zinc blende gallium monoarsenide in F-43m, v_As–Ga_As pair, spin magnetic moments of 1 and 0 μB in charge states -2 and -3, respectively, metastable in charge state -2 by DD-r²SCAN (remark: one charge is never the lowest (negative U); the same atoms are lower as another defect) -> offset ΔQ of the potential energy curve minima for charge states -2 and -3 2.73 amu^½ Å, maximum atomic displacement between charge states -2 and -3 0.15 Å
periclase (magnesium monoxide), point defect H_i, charge state +1 by r²SCAN + T-matrix (remark: not checked against measurements; the defect's scattering is probably a little low; a charged defect's resonance can depend on the cell's size) -> frequency of the lowest phonon-scattering resonance, sharp or broad, determined from scattering phase shifts 6.5 THz
SnSSe monolayer on a GaSe monolayer in AbbA CbA stacking, with SnSSe ordered S-Sn-Se from the bottom, stacking listed bottom to top, anions in uppercase, layers strained to a common in-plane lattice constant by optB86b-vdW (remark: not checked against measurements) -> calculated electronic band gap 0.43 eV
amorphous In-Ga oxide (In:Ga = 1:5), O atom (neighbours Ga at 1.78 Å (which has 4 O), Ga at 1.86 Å (5 O); 2.41 Å from the defect) at an O vacancy (charge +2; the missing O was bonded to 3 Ga; nearest metals Ga at 1.9 Å, Ga at 2.2 Å, Ga at 2.8 Å, Ga at 3.0 Å and Ga at 3.3 Å), 1 eV broadening, energy scale calibrated to ZnO's measured peak by r²SCAN with a full core hole (remark: not checked against measurements; a learned potential made the glass; includes a lasting rearrangement of the glass) -> absolute height of the 1st of 4 peaks in the oxygen K-edge absorption spectrum 1.06 Mb, oxygen K-edge photoabsorption cross section at peak 2 of 4 1.01 Mb, O K-edge XANES peak cross-section (peak 3 of 4) 0.46 Mb, O K-edge absorption cross section at the 4th of 4 peaks 0.37 Mb